When La<sub>3</sub>Au<sub>2</sub>Zn<sub>4</sub> intermetallic (C2/m) is calculated with r2SCAN, the electrons per atom (filled shells, La 5d) is 2.6, the band centre from the Fermi level (filled shells, La 5d) is -2.18 eV, the electrons per atom (filled shells, La 4f) is 0.2, the band centre from the Fermi level (filled shells, La 4f) is -1.55 eV, the electrons per atom (filled shells, Au 5d) is 9.6 and the band centre from the Fermi level (filled shells, Au 5d) is -4.94 eV.
We ran r2SCAN on Ba<sub>2</sub>NiPt<sub>3</sub>Sn<sub>4</sub> intermetallic (P-4m2) and found that its plasma frequency is 4.01 eV, its rms Fermi velocity is 5.25 ×10⁵ m/s, its resistivity times mean free path is 16.9 ×10⁻¹⁶ Ω m², its lowest plasma frequency is 2.86 eV, its highest plasma frequency is 4.47 eV and its resistivity times mean free path along best axis is 13.1 ×10⁻¹⁶ Ω m².
We ran r2SCAN on Rh3Zn2Ge (Cmmm) and found that its resistivity times mean free path along worst axis is 19.5 ×10⁻¹⁶ Ω m².
We ran r2SCAN+U shifted to the HSE06 gap on K<sub>3</sub>CoO<sub>3</sub> (potassium cobalt oxide) (P6<sub>3</sub>/m) and found that its refractive index at 589 nm (across c) is 1.81 and its refractive index at 589 nm (along c) is 1.59.
We ran r2SCAN on Ca<sub>3</sub>Pd<sub>5</sub>In<sub>6</sub> intermetallic (Pmmn) and found that its resistivity times mean free path along worst axis is 31.0 ×10⁻¹⁶ Ω m².
When Na<sub>2</sub>TlCrCl<sub>8</sub> (sodium thallium chromium chloride) (P2/m) is calculated with r2SCAN+U+rVV10, the energy of formation is -1.42 eV per atom.
When Nb<sub>3</sub>SI<sub>3</sub>Cl<sub>4</sub> (P3m1) is calculated with r2SCAN+rVV10, the energy of formation is -1.25 eV per atom.
We ran r2SCAN+SOC on La2YScS6 (P21/c) and found that its valence spin splitting is 0.00 meV, its valence spin splitting coefficient α is 0.00 eV Å, its conduction spin splitting is 0.00 meV and its conduction spin splitting coefficient α is 0.00 eV Å.
When HfCo<sub>2</sub>Ga<sub>5</sub> intermetallic (I4/mmm) is calculated with r2SCAN, the computed band gap is 0.00 eV.
We ran HSE06 on Sr3MoO6 (P1) and found that its computed least direct gap is 3.67 eV and its computed band gap with spin-orbit coupling is 3.65 eV.
We ran r2SCAN on Fe<sub>11</sub>Si<sub>5</sub> (iron silicide) (Pm-3m) and found that its states at the Fermi level per eV per atom of its element (Fe 3d) is 0.68 and its states at the Fermi level per eV per atom of its element (Si 3p) is 0.092.
We ran r2SCAN on K<sub>2</sub>BeS<sub>2</sub> (potassium beryllium sulfide) (Ibam) and found that its nearest neighbours (Be–S) is 2.17 Å and its nearest neighbours (K–S) is 3.14 Å.
We ran r2SCAN on Sr<sub>2</sub>PtCuN (strontium platinum copper nitride) (P4/mmm) and found that its resistivity times mean free path along worst axis is 102 ×10⁻¹⁶ Ω m².
We ran r2SCAN+U shifted to the HSE06 gap on NbMnLaCaO<sub>6</sub> (Pc) and found that its onset of direct absorption at 1 per μm is 3.92 eV, its computed onset above band gap is 0.01 eV, its onset of direct absorption at 10 per μm is 4.66 eV, its direct absorption at 589 nm is 0.00 per μm and its efficiency of an ideal solar cell 0.5 μm thick by direct absorption is 0.1 %.
When C<sub>15</sub>H<sub>17</sub>AuBrN<sub>5</sub> (P-1) is calculated with r2SCAN+rVV10, the mean Bader charge (Au) is 0.18 e, the mean Bader charge (C) is 0.38 e, the mean Bader charge (N) is -1.33 e, the mean Bader charge (H) is 0.09 e and the mean Bader charge (Br) is -0.78 e.
When Pt<sub>4</sub>Sr<sub>2</sub>As<sub>2</sub>P (I-4m2) is calculated with r2SCAN (remark: metallic, and in good metals electrons carry most of the heat), the bulk over shear modulus is 4.55, the longitudinal sound speed is 3.79 km/s, the transverse sound speed is 1.56 km/s, the mean sound speed is 1.77 km/s, the Debye temperature is 194 K and the minimum lattice thermal conductivity is 0.52 W/(m K).